DFT results

PBE run on CuAlTe2 (space group I-42d), Cd substituting for Al, 1 in 8 finished: substitutional energy = 0.52 eV
LDA run on Pb2Ge2SeS2Te3 (space group Cm) finished: mean shortest distance from Se to any other atom = 2.483 Å, mean shortest distance from S to any other atom = 2.371 Å
r2SCAN run on PdNiSi2 (space group Pmm2), (110) surface, 9.1 Å film finished: density of states N(E) averaged over approximately EF ± 0.2 eV = 0.240 states/eV per atom
HSEsol run on cubic O6PbSnSrTi (space group F-43m) (remark: doubtful: it includes the strain energy of another functional's geometry) finished: ΔH_mix relative to Pb2TiSnO6 (Fm-3m) and Sr2TiSnO6 (Fm-3m) = -0.863 meV per atom
PBEsol run on cubic zirconium dodecaboride (ZrB12) (space group Fm-3m), (001) face, 3.7 Å film finished: workfunction = 5.98 eV
PBEsol run on SnS (space group Pnma), (010) surface, 6.0 Å film finished: E_vac − E_CBM = 4.28 eV [observed: SnS (Pnma): electron affinity 3.65 eV (single crystal, 300 K, XPS and IPES)]
PBE run on GeSi11 (space group P3m1), In substituting for Ge, 1 in 4 (remark: doubtful: the moment doesn't fit the electron count, so bands are partly filled on this k-mesh) finished: total spin magnetic moment of the cell = 0.555 μ_B, maximum local spin moment = 0.103 μ_B
PBE run on rhombohedral ordered Mg0.2Zn0.8S (space group R3m) finished: volume per atom = 20.7 Å³ per atom
PBE+D3(BJ) run on monoclinic HfS2Se2Sn (space group Pm) finished: a-axis length = 5.933 Å, b = 3.698 Å, c lattice constant = 6.507 Å, density = 6.042 g/cc, average nearest-neighbor distance ⟨dNN⟩ = 2.592 Å, conventional unit cell angle β = 91.39 °
PBEsol run on rhombohedral tantalum niobium carbide Ta2Nb2C3 (space group R3m) finished: a-axis length = 3.111 Å, c lattice constant = 30.49 Å
r2SCAN+rVV10 run on Mo2ReS6 (space group Cm) finished: volume per atom = 18.0 Å³ per atom
PBE run on orthorhombic Al2As2GaN (space group Imm2), (100) face, 7.6 Å film finished: E_vac − E_CBM = 3.86 eV